Calculated properties

Cs₄ZnAs₂(112̄0) in R3̄m, 6.2-Å-thick slab
functional: PET-OMat-S (machine-learned potential)
surface formation energy: 0.13 J m⁻²

Ca₂Pd₂Au₃(001) in C2/m, 19.2-Å-thick slab
functional: PBEsol
surface formation energy: 1.23 J m⁻²

Y₂ZrO₅ in C2/c, neutral O vacancy (V(O)) (site 2 of 3), periodic cell with 32 atoms
functional: HSE06
computed widest band gap in the vicinity of the Fermi level: 3.693 eV
computed energy gap between occupied and unoccupied states: 1.753 eV

Hg₅ZnS₃Se₃ in P3m1, Cl dopant on a S site (Cl(S)) (site 3 of 3), 1 out of 9
functional: r2SCAN
a: 4.228 Å
c-axis lattice parameter: 21.01 Å
mean dopant-site bond length (CN = 4): 2.898 Å
relative change in volume per atom: 1.824 %

MgCo2P2 in I4/mmm
functional: LDA
DOS near EF (about ±0.4 eV): 0.555 states/eV per atom

Ti₂NbCo(110) in P4/mmm, 8.5-Å-thick slab
functional: LDA
DOS near EF (about ±0.2 eV): 1.048 states/eV per atom

Ta2MoSi2C5 in P3m1, Ga substituting for Si (site 1 of 2), 1 in 8
functional: rev-vdW-DF2
DOS near EF (about ±0.4 eV): 0.407 states/eV per atom

Mo₆CoAg in Pm3̄, neutral Co-on-Ag antisite defect (Co(Ag)), periodic cell with 32 atoms
functional: PBEsol
remark: doubtful
net μ_spin per cell: 6.534 μ_B

PtSTe in Pm, Se dopant on a S site (Se(S)) (site 3 of 4), 1 out of 16
functional: HSE06+D3(BJ)
remark: doubtful: it relaxed to a cell whose proportions differ from the given one's by over 8%
DOS near EF (about ±0.4 eV): 0.246 states/eV per atom

Zr2ZnN in P63/mmc
functional: PBEsol
DOS near EF (about ±0.4 eV): 0.536 states/eV per atom

Rh₄InSn₆ in I4̄2m
functional: WC
DOS near EF (about ±0.4 eV): 0.387 states/eV per atom

Y6In2O in Fm-3m, Pb substituting for In, 1 in 8
functional: PBEsol
DOS near EF (about ±0.4 eV): 0.912 states/eV per atom